Q: What does harmonic transition-state theory on rev-vdW-DF2 give for the reaction chd* → cyclo[CH2CHCHCHCHCH]* + H* on Ru(0001) precovered with 1.3 dmbd per nm² (1.59 nm² cell, chd: 1,3-cyclohexadiene, dmbd: 2,3-dimethylbutadiene) (remark: this method missed its lab check on clean surfaces' barriers; may be too fast, as any rise to the separated fragments isn't counted)?
A: The log10 of the forward rate constant in s⁻¹ (200 °C) is 13.0, the log10 of the forward rate constant in s⁻¹ (300 °C) is 13.1 and the log10 of the forward rate constant in s⁻¹ (400 °C) is 13.1.

Q: What does RPBE on r2SCAN geometries give for Bi diffusion via vacancies in ZrSi2 (space group No. 63) (on Si's site, paired with a vacancy of Si, axes c < a < b) (remark: not checked against measurements; activation energies built on it missed their lab check)?
A: The migration barrier (along [100]) is 0.97 eV, the upper bound on the migration barrier (within the (010) plane) is 0.99 eV, the upper bound on the migration barrier (in all three dimensions) is 2.61 eV and the top of the highest hop in which the guest moves (above the lowest guest-vacancy pair) is 0.34 eV.

Task: estimate the DFT (PBEsol) result for a single Ni adatom on the Rh(110) surface.
Answer: distance to the nearest Rh atom (at its lowest site) 2.38 Å, height above the clean surface's outermost atom (at its lowest site) 1.09 Å, Bader charge (at its lowest site) 0.10 e and magnitude of its Hirshfeld spin moment (at its lowest site) 0.00 μB

Task: estimate the DFT (PBEsol) result for a 6-atom W cluster on monolayer WS2 (lowest form found, unreacted with the surface) (remark: the same calculation in r2SCAN+rVV10 missed its lab check; the intact adatom is only metastable).
Answer: binding energy per atom against isolated adatoms (positive if bound) 4.09 eV

Q: What does r2SCAN meta-GGA give for V_Ga near the HfO2/(0001)-oriented GaN interface (3.5 Å into the GaN from interface 1, the Ga face, (0001), of GaN against HfO2, at a site bonded to 4 N, Fermi level at the VBM of GaN, against α-Ga) (remark: one site in one model; a broken-symmetry spin state; not checked against measurements)?
A: The formation energy (charge 0) is 7.22 eV.

Q: What does TASK give for interstitial H near the amorphous SiO2/β-Ga2O3(-201) interface (5.2 Å into the β-Ga2O3 from interface 1, bonded to 1 O at charge +1, bonded to 1 Ga at charge -1) (remark: one site in one model; its depth differs with its charge; the same calculation in HSE06 missed its lab check)?
A: The transition level above valence band of β-Ga2O3 (+1/-1) is 3.39 eV.

Task: estimate the r2SCAN+rVV10 on r2SCAN geometries result for an additional Ta atom in organosilicate glass (SiCOH) with a 25% fraction of CH2 bridging groups (charge 0, mean over cells' lowest sites) (remark: not checked against measurements; the glass is a bond-switching model).
Answer: solution energy (against bulk Ta) 3.76 eV and solution energy (against a free Ta atom) -4.55 eV

Task: estimate the PBEsol on HSE06 geometries result for Al on the Y site (Al(Y)) in C-type Y2O3 (charge -1, spin 1/2, on the Y site with 6 O at a mean 2.28 Å, about C1 symmetry, nucleus: Y with 6 O at 2.22 to 2.47 Å, 3.77 Å from the atom with the most spin).
Answer: net spin on the atom (in its Voronoi cell) 0.165 electrons

Q: What does r2SCAN ΔSCF give for the Ta-vacancy pair (Ta(Hf)–V(Hf)) in ordered Hf0.5Zr0.5O2 (space group No. 7) (polar orthorhombic phase, Hf and Zr in alternate (001) planes, charge -1, atom: O with 1 O at 1.48 Å and 1 Zr at 2.14 Å, 1.7 Å from the defect) (remark: such values missed their lab check)?
A: The core-level O 1s binding-energy shift (relative to the same site in the perfect crystal) is 1.23 eV, the core-level O 1s binding-energy shift (relative to the mean over O's sites in the perfect crystal) is 1.01 eV, the initial-state part of the O 1s shift (relative to the same site in the perfect crystal) is 1.12 eV and the final-state (screening) part of the O 1s shift (relative to the same site in the perfect crystal) is 0.11 eV.

Q: What does r2SCAN+rVV10//rev-vdW-DF2 give for the CH3CCH* → CH3CC* + H* step on the (001) face of Al/Cu-terminated η2-CuAl, indexed with b < c < a (remark: the same calculation in rev-vdW-DF2 missed its lab check)?
A: The activation barrier from the adsorbed reactant is 1.58 eV and the energy of the transition state relative to the gas-phase reactant is -0.36 eV.

Task: estimate the r2SCAN meta-GGA result for an O atom (neighbours Zn at 1.88 Å (which has 4 O), In at 2.10 Å (5 O), In at 2.14 Å (6 O); 2.38 Å from the defect) at an O vacancy with one H 3.4 Å away (charge -1; as H on metal; the missing O was bonded to 2 In, 1 Ga and 1 Zn; the metals nearest to the vacant site are In at 1.9 Å, In at 1.9 Å, In at 2.5 Å, Zn at 2.5 Å and Ga at 3.3 Å) in amorphous In-Ga-Zn oxide (In:Ga:Zn = 3:1:1) (remark: such values missed their lab check; a learned potential made the glass; metals trap two of the electrons, and in HSE06 such forms are almost never as stable as charge +1).
Answer: quadrupole coupling C_Q of ¹⁷O 5.54 MHz and field-gradient asymmetry η 0.39

Task: estimate the r2SCAN on r2SCAN+rVV10 geometries result for an In atom (in C2H6In; bonded to 2 C, and to 2 Ge of the surface) of the adsorbed product of the step InMe3 → InMe2* + Me* on unpassivated germanium (100) in the p(2×2) tilted-dimer structure (coverage 0.78 per nm²) (remark: the product may have lower forms).
Answer: Bader charge of In (ground state) 1.00 e, Bader charge of In (with the core hole, counting its charge) 1.15 e and adsorbate's gain of Bader electrons with the core hole (which overstates the charge transfer) 0.60

Task: estimate the r2SCAN meta-GGA result for an In atom (neighbours O at 2.12, 2.14, 2.18, 2.21 and 2.25 Å; nearest metal In at 3.27 Å; 4.9 Å from the defect) at an O vacancy (charge +1; the missing O was bonded to 2 In, 1 Ga and 1 Zn; nearest metals Zn at 1.9 Å, Ga at 2.0 Å, In at 2.5 Å, In at 2.7 Å and Ga at 3.2 Å) in amorphous oxide with a metal composition of In:Ga:Zn = 4:1:1 (remark: not checked against measurements; a learned potential made the glass; the structure isn't a minimum in HSE06; this method's Ga and In couplings were 30 to 70% too small in two measured radicals; the isotropic part lacks core polarization; this form is never the stable one in HSE06).
Answer: isotropic ¹¹⁵In hyperfine coupling 42.3 MHz, principal ¹¹⁵In hyperfine value (smallest in size) 40.2 MHz, principal ¹¹⁵In hyperfine value (middle in size) 40.3 MHz and principal ¹¹⁵In hyperfine value (largest in size) 46.5 MHz

Q: What does ωB97M-V//ωB97X-D3(BJ) give for the gas-phase reaction Ru(C2H5)Cp(CO)2 + Si(NH2)4 → Ru(C2H5)(NH2)(CO)2 + Si(NH2)3(cyclo[CHCHCHCHCH]) (second reactant: a molecular model of an amino group; surface modeled: silicon nitride) (remark: another of the model's groups binds in the highest saddle, which may lie too low)?
A: The Eckart tunneling factor at the highest transition state (100 °C) is 1, the Eckart tunneling factor at the highest transition state (200 °C) is 1, the Eckart tunneling factor at the highest transition state (300 °C) is 1 and the Eckart tunneling factor at the highest transition state (400 °C) is 1.

Q: What does r2SCAN molecular dynamics give for one impact of a neutral 25 eV Xe atom on initially clean buckled-dimer Si(100)-p(2×2) with 10.2 Cl atoms added per nm² (incident along the normal, on a line that passes 1.55 Å from Cl 0.7 Å below the top and 1.81 Å from Cl 1.9 Å below the top, slab at 0 K) (remark: one trajectory, not a mean)?
A: The greatest depth of the Xe (below the host's highest atom, negative above it) is 3.34 Å, the closest approach of the projectile to any Cl atom is 2.29 Å, the closest approach of the projectile to any Si atom is 2.52 Å, the greatest recoil energy of any of the slab's Si atoms is 1.41 eV and the greatest recoil energy of any of the slab's Cl atoms is 4.50 eV.

Task: estimate the r2SCAN meta-GGA result for Pd migration by the interstitial mechanism in MgO (space group Fm-3m) (path: the lowest for long-range travel, charge 0) (remark: not checked against measurements).
Answer: migration barrier 0.38 eV, migration volume (positive if pressure raises the barrier) 0.5 Å³, slope of the migration barrier with tensile biaxial strain in the (001) plane (minimum over orientations) -39 meV/%, slope of the migration barrier with tensile biaxial strain in the (001) plane (maximum over orientations) 55 meV/%, slope of the migration barrier with tensile strain under uniaxial stress along [110] (minimum over orientations) -27 meV/% and slope of the migration barrier with tensile strain under uniaxial stress along [110] (maximum over orientations) 47 meV/%

Task: estimate the optB88-vdW on rev-vdW-DF2 geometries result for an ordered monolayer of the phosphonic acid C12H24F3O3P (R-PO(OH)2 → RPO3H* + H*, R = 12,12,12-trifluorododecyl, H* on a surface anion) on bare (10-10) surface of AlN (2.59 molecules per nm², 2 per cell) (remark: not checked against measurements; protons moved, so the layer isn't quite the equation's product).
Answer: reaction energy per molecule (from the uncoated surface and the gas, negative if favourable) -7.85 eV

Task: estimate the r2SCAN on HSE06 geometries result for the Ga-N pair (Ga(Sn)–N(O)) in rutile SnO2 (charge -1, spin 1/2, about C2v symmetry).
Answer: net spin on all the Ga atoms -0.01 electrons, net spin on all the N atoms 0.93 electrons, net spin on all the O atoms 0.09 electrons and net spin on all the Sn atoms -0.01 electrons

Task: estimate the r2SCAN ΔSCF on r2SCAN+rVV10 geometries result for a surface Ni atom (bonded to H and 4 Si, and to Si of the adsorbate; 0.2 Å above the adsorbate-free surface's top heavy atom) beside intact adsorbed SiH3(NEt2) on pristine (010) facet of Pnma NiSi (smallest lattice constant b) (coverage 0.89 per nm²) (remark: its lab check passed, but had no case like this; the thin slab distorts; the surface is metastable, as it has a lower form).
Answer: core-level Ni 2p3/2 binding-energy shift (relative to the substrate's own line) 0.03 eV, initial-state part of the Ni 2p3/2 shift (relative to the substrate's own line) -0.08 eV and final-state (screening) part of the Ni 2p3/2 shift (relative to the substrate's own line) 0.11 eV

Task: estimate the LAK on r2SCAN geometries result for an O atom (bonded to 1 In, 1 Ga and 1 Zn; to 1 In, 1 Ga and 2 Zn without the defect; 3.39 Å from the defect) at an O vacancy (charge +2; the missing O was bonded to 4 Zn; nearest metals Zn at 2.3 Å, Zn at 2.4 Å, Zn at 2.4 Å, Zn at 3.3 Å and Zn at 3.4 Å) in InGaZnO4 with an amorphous structure (remark: such values missed their lab check; a learned potential made the glass).
Answer: quadrupole coupling C_Q of ¹⁷O -2.94 MHz

Task: estimate the result of a collision-limit estimate on CCSD(T)//PBE0-D3(BJ) for the gas-phase reaction Cu(acnac) → Cu + acnac (acnac: 4-methylamino-3-penten-2-onato) (remark: not checked against measurements; the program warned about an electronic state).
Answer: log10 of an upper bound on the high-pressure rate constant in s⁻¹ (200 °C) -22.6, log10 of an upper bound on the high-pressure rate constant in s⁻¹ (300 °C) -15.7 and log10 of an upper bound on the high-pressure rate constant in s⁻¹ (400 °C) -10.8

Q: What does HSE06 hybrid DFT give for Pt in an interstitial position (Pt(i)) in normal spinel MgAl2O4 (with the pure elements as reservoirs) (remark: a lower state may be missing; the guest may have taken a host atom's site; a hybrid suits this metal reservoir poorly; not checked against measurements)?
A: The formation energy with Fermi level at valence band top (charge +4) is -2.96 eV and the formation energy with Fermi level at valence band top (charge -2) is 19.55 eV.

Q: What does HSE06 hybrid DFT give for Re on the Ti site (Re(Ti)) in tetragonal SrTiO3 (net spin 0 μB at charge +3 and 1 μB at charge +2) (remark: depends on the cell's size; may include a distortion of the host itself; such values missed their lab check)?
A: The relaxation energy (charge +3, from the geometry of charge +2) is 0.96 eV, the Huang Rhys factor (charge +3, from the geometry of charge +2) is 18, the effective phonon energy (charge +3, along the +3/+2 configuration coordinate) is 44 meV, the relaxation energy (charge +2, from the geometry of charge +3) is 0.94 eV, the Huang Rhys factor (charge +2, from the geometry of charge +3) is 18 and the effective phonon energy (charge +2, along the +3/+2 configuration coordinate) is 43 meV.

Task: estimate the r2SCAN+rVV10 result for SnS2 (space group No. 164) (1T polytype, in tension along [0001], other stresses relaxed).
Answer: shortest Sn-S distance (among the unstrained crystal's neighbours, at the highest stress) 2.57 Å and longest Sn-S distance (among the unstrained crystal's neighbours, at the highest stress) 2.57 Å